r²SCAN+D4 predicts that orthorhombic Zr2N2IBr (space group Pmm2) has a calculated density of 4.97 g/cm^3 and an energy relative to the most stable decomposition products of 20 meV/atom.
r²SCAN+rVV10 gives cubic ordered Sn0.5Ge0.5 (space group F-43m) a calculated density of 5.59 g/cm^3, an energy relative to the most stable decomposition products of 29 meV/atom, a cohesive energy Ec of 3.73 eV/atom and a density of states at the Fermi level of 0.00 per eV per atom.
r²SCAN gives hexagonal V5CN4 (space group P-6m2) a calculated density of 6.22 g/cm^3, a cohesive energy Ec of 6.13 eV/atom and a density of states at the Fermi level of 0.316 per eV per atom.
r²SCAN+rVV10 gives monoclinic Sr2Cd2As3 (space group C2/m) a calculated density of 5.69 g/cm^3, an energy relative to the most stable decomposition products of 2 meV/atom and a cohesive energy Ec of 3.18 eV/atom.
r²SCAN gives SrCaTi2O6 (space group R3) a calculated density of 4.55 g/cm^3, an energy relative to the most stable decomposition products of 15 meV/atom and a cohesive energy Ec of 6.46 eV/atom.
GGA-PBEsol predicts that NaTi2N3 (space group Imm2) has a calculated density of 4.03 g/cm^3.
r²SCAN gives trigonal Li2ScCuSb2 (space group P3m1) a calculated density of 5.40 g/cm^3, an energy relative to the most stable decomposition products of 18 meV/atom, a cohesive energy Ec of 3.38 eV/atom and a density of states at the Fermi level of 0.08 per eV per atom.
r²SCAN gives hexagonal Ta3Mo3BeSn2 (space group P-62m) a calculated density of 11.74 g/cm^3, a cohesive energy Ec of 5.68 eV/atom and a density of states at the Fermi level of 0.53 per eV per atom.
r²SCAN predicts that Mg2NiH4 (space group P-421c) has a calculated density of 2.66 g/cm^3, an energy relative to the most stable decomposition products of 29 meV/atom and a cohesive energy Ec of 2.76 eV/atom. In the lab, Mg2NiH4 (C2/c) shows a density of 2.72 g/cm³.
GGA-PBEsol gives rhombohedral Hg3(BO3)2 (space group R-3c) a calculated density of 7.73 g/cm^3.
r²SCAN+rVV10 gives rhombohedral KScTe2 (space group R3m) a calculated density of 4.38 g/cm^3, an energy relative to the most stable decomposition products of 13 meV/atom and a cohesive energy Ec of 4.01 eV/atom.
r²SCAN predicts that CsBrF2 (space group P4/mmm) has a calculated density of 3.91 g/cm^3 and a cohesive energy Ec of 2.81 eV/atom.
r²SCAN predicts that hexagonal BaHfN2 (space group P63/mmc) has a calculated density of 9.25 g/cm^3, an energy relative to the most stable decomposition products of 157 meV/atom and a cohesive energy Ec of 5.91 eV/atom.
DFT-LDA predicts that orthorhombic Cu5SnSb3 (space group Imm2) has a calculated density of 8.55 g/cm^3 and a density of states at the Fermi level of 0.38 per eV per atom.
r²SCAN predicts that tetragonal BaSn4Te5 (space group I4/m) has a calculated density of 5.93 g/cm^3, an energy relative to the most stable decomposition products of 50 meV/atom and a cohesive energy Ec of 3.23 eV/atom.
r²SCAN+rVV10 predicts that trigonal Zr4P3Te2 (space group P-3m1) has a calculated density of 5.96 g/cm^3, an energy relative to the most stable decomposition products of 20 meV/atom, a cohesive energy Ec of 5.79 eV/atom and a density of states at the Fermi level of 0.41 per eV per atom.
r²SCAN gives monoclinic KNbWO6 (space group Cc) a calculated density of 4.82 g/cm^3, an energy relative to the most stable decomposition products of -6 meV/atom and a cohesive energy Ec of 6.19 eV/atom.
r²SCAN gives hexagonal Eu2SnCl6 (space group P-62m) a calculated density of 4.75 g/cm^3 and a cohesive energy Ec of 3.90 eV/atom.
r²SCAN predicts that rhombohedral Rb2PbSnH2 (space group R3m) has a calculated density of 4.47 g/cm^3, an energy relative to the most stable decomposition products of 56 meV/atom and a cohesive energy Ec of 2.24 eV/atom.
r²SCAN predicts that orthorhombic AuBiAs6P8 (space group Pnma) has a calculated density of 4.79 g/cm^3, an energy relative to the most stable decomposition products of 39 meV/atom and a cohesive energy Ec of 3.13 eV/atom.
r²SCAN predicts that tetragonal Ca2LaHF6 (space group I4/mmm) has a calculated density of 4.31 g/cm^3 and a cohesive energy Ec of 5.36 eV/atom.
r²SCAN+rVV10 gives rock-salt ScP (space group Fm-3m) a calculated density of 3.38 g/cm^3, an energy relative to the most stable decomposition products of -274 meV/atom, a cohesive energy Ec of 5.59 eV/atom and a density of states at the Fermi level of 0.10 per eV per atom. Experiment gives it a density of 3.365 g/cm³ (NaCl type, powder, x-ray density) and a cohesive energy of 1062 kJ/mol (heats of formation).
r²SCAN predicts that rhombohedral Hg3GeF6 (space group R-3m) has a calculated density of 6.51 g/cm^3 and a cohesive energy Ec of 2.93 eV/atom.
r²SCAN+rVV10 gives orthorhombic Ra3SiO (space group Pnma) a calculated density of 7.16 g/cm^3, an energy relative to the most stable decomposition products of 19 meV/atom and a cohesive energy Ec of 3.79 eV/atom.